DFT results

| Formula | Symmetry | Method | Remark | Energy of mixing from TlF and InF in the P4/nmm structure [meV/atom] |
|---|---|---|---|---|
| TlIn3F4 | I4mm | RPA@r²SCAN | doubtful: the cell and its end members may not have kept one structure | -13.35 |
| Tl3InF4 | I4mm | hybrid DFT (HSE06) | doubtful: it includes the strain energy of another functional's geometry | -3.227 |